Calculated properties

## hydroxylated m-ZrO₂(-111) at a bridging OH coverage of 4.5 nm⁻², Si atom (in C4H13N2Si; bonded to H and 2 N, and to O of the surface) of the adsorbed product of the step O-H* + SiH(NMe2)3 → O-SiH(NMe2)2* + HNMe2, coverage 0.75 per nm²
HSE06 ΔSCF on r2SCAN+rVV10 geometries results
remark: its lab check passed, but had no case like this; the product may have lower forms
binding energy E_b of the silicon 2p3/2 level with respect to the vacuum level of the surface without adsorbates (calibrated to one measured line): 106.08 eV

## clean NiSi(010) (Pnma setting, b the shortest axis), Si atom (in C3H9Si; bonded to 3 C, and to Si of the surface) of reacted SiMe3(NHSiMe3) (split into C3H9Si (on Si) and C3H10NSi (on Si)), coverage 0.44 per nm²
PBEsol ΔSCF on r2SCAN+rVV10 geometries results
remark: its lab check passed, but had no case like this; the thin slab distorts; the surface is metastable, as it has a lower form; other products may be lower
binding energy of the Si 2p3/2 photoemission line (zero at the Fermi level, calibrated using one measured line): 99.65 eV
Si 2p3/2 binding energy shift relative to the substrate peak: -0.12 eV

## bare (100)-oriented silicon surface with asymmetric dimers in a primitive (2×2) pattern, Si atom (in Cl2Si; bonded to 2 Cl, and to 2 Si of the surface) of the adsorbed product of the step SiCl3* → SiCl2* + Cl* (earlier: Si2Cl6 dissociates at its bond to SiCl3; SiCl3 = trichlorosilyl), coverage 0.85 per nm²
HSE06 ΔSCF on r2SCAN+rVV10 geometries results
remark: its lab check passed, but had no case like this; the product may have lower forms
binding energy E_b of the silicon 2p3/2 level with respect to the vacuum level of the surface without adsorbates (calibrated to one measured line): 106.31 eV
Si 2p3/2 binding energy shift relative to the substrate peak: 2.02 eV

## adsorbate-free Cu(100), Si atom (bonded to N and 3 C) of intact adsorbed SiMe3(NMe2), coverage 0.99 per nm²
PBEsol ΔSCF on r2SCAN+rVV10 geometries results
remark: its lab check passed, but had no case like this; the hole is probably overscreened in this small cell
binding energy of the Si 2p3/2 photoemission line (zero at the Fermi level, calibrated using one measured line): 101.10 eV

## Si₀.₅Ge₀.₅(100) with Si–OH and Ge–H on every dimer, alternating sides along the dimer row, surface Si atom (bonded to O, Si and Ge, and to C of the adsorbate; 1.5 Å below the adsorbate-free surface's top heavy atom) beside reacted hexafluorobutadiene (inserted into a surface Ge-Si bond), coverage 0.82 per nm²
r2SCAN ΔSCF on r2SCAN+rVV10 geometries results
remark: its lab check passed, but had no case like this; one random arrangement of the alloy; other products may be lower
binding energy E_b of the silicon 2p3/2 level with respect to the vacuum level of the surface without adsorbates (calibrated to one measured line): 104.93 eV
Si 2p3/2 binding energy shift relative to the substrate peak: 1.29 eV
initial-state component of the Si 2p3/2 binding energy shift with respect to the substrate line: 0.69 eV
core-hole screening contribution to the Si 2p3/2 BE shift relative to the substrate signal: 0.60 eV

## am-SiO₂ with a surface F concentration of 4.1 at./nm², surface Si atom (bonded to 4 O, and to N of the adsorbate; 1.2 Å below the adsorbate-free surface's top heavy atom) beside intact adsorbed HfCp(NMe2)3, coverage 0.69 per nm²
PBEsol ΔSCF on r2SCAN+rVV10 geometries results
remark: its lab check passed, but had no case like this; one small patch, and a learned potential made the glass; the surface is metastable, as it has a lower form
binding energy E_b of the silicon 2p3/2 level with respect to the vacuum level of the surface without adsorbates (calibrated to one measured line): 108.73 eV
Si 2p3/2 binding energy shift relative to the substrate peak: -0.52 eV

## hydroxylated (-111) surface of monoclinic HfO₂ with 2.3 terminal and 2.3 bridging OH groups per nm², Si atom (bonded to C and 3 Cl, and to O of the surface) of intact adsorbed SiMeCl3, coverage 0.76 per nm²
r2SCAN ΔSCF on r2SCAN+rVV10 geometries results
remark: its lab check passed, but had no case like this; at best metastable, as a reacted form is lower
binding energy E_b of the silicon 2p3/2 level with respect to the vacuum level of the surface without adsorbates (calibrated to one measured line): 108.15 eV

## clean wurtzite ZnO(10-10), Si atom (in H2ISi; bonded to 2 H and I, and to O of the surface) of reacted SiH2I2 (split into H2ISi (on O and Zn) and I (on Zn)), coverage 0.75 per nm²
r2SCAN ΔSCF on r2SCAN+rVV10 geometries results
remark: its lab check passed, but had no case like this; other products may be lower
binding energy E_b of the silicon 2p3/2 level with respect to the vacuum level of the surface without adsorbates (calibrated to one measured line): 107.03 eV

## clean β-Si₃N₄(10-10) slab, surface Si atom (bonded to 3 N, and to C of the adsorbate; 0.5 Å above the adsorbate-free surface's top heavy atom) beside reacted ZnEt2 (split into C2H5Zn (on N) and C2H5 (on Si)), coverage 0.76 per nm²
r2SCAN ΔSCF on r2SCAN+rVV10 geometries results
remark: its lab check passed, but had no case like this; other products may be lower
binding energy E_b of the silicon 2p3/2 level with respect to the vacuum level of the surface without adsorbates (calibrated to one measured line): 107.17 eV
Si 2p3/2 binding energy shift relative to the substrate peak: -0.22 eV
initial-state component of the Si 2p3/2 binding energy shift with respect to the substrate line: -0.36 eV
core-hole screening contribution to the Si 2p3/2 BE shift relative to the substrate signal: 0.14 eV

## bare CoSi2(111), ending in a Si-Co-Si trilayer, surface Si atom (bonded to 3 Co and 2 Si, and to I and Hf of the adsorbate; level with the adsorbate-free surface's top heavy atom; one of 2 alike) beside reacted HfI4 (split into HfI3 (on Co and Si) and I (on Co and Si)), coverage 0.91 per nm²
PBEsol ΔSCF on r2SCAN+rVV10 geometries results
remark: its lab check passed, but had no case like this; other products may be lower
binding energy of the Si 2p3/2 photoemission line (zero at the Fermi level, calibrated using one measured line): 99.44 eV
Si 2p3/2 binding energy shift relative to the substrate peak: -0.13 eV

## bare C54-phase TiSi₂(001), surface Si atom (bonded to Si and 4 Ti, and to W of the adsorbate; 0.1 Å below the adsorbate-free surface's top heavy atom) beside reacted WCl5 (split into Cl4W (on Si and Ti) and Cl (on Ti)), coverage 0.64 per nm²
PBEsol ΔSCF on r2SCAN+rVV10 geometries results
remark: its lab check passed, but had no case like this; the thin slab distorts; the surface is metastable, as it has a lower form; other products may be lower
binding energy of the Si 2p3/2 photoemission line (zero at the Fermi level, calibrated using one measured line): 99.44 eV
Si 2p3/2 binding energy shift relative to the substrate peak: 0.28 eV

## dimerized Ge(100) (2×1) with a monolayer of H, one on each dimer atom, Si atom (in SiH3; bonded to 3 H, and to Ge of the surface) of the adsorbed product of the step Ge-H* + SiH3(NiPr2) → Ge-SiH3* + HNiPr2, coverage 0.78 per nm²
HSE06 ΔSCF on r2SCAN+rVV10 geometries results
remark: its lab check passed, but had no case like this; the product may have lower forms
binding energy E_b of the silicon 2p3/2 level with respect to the vacuum level of the surface without adsorbates (calibrated to one measured line): 104.76 eV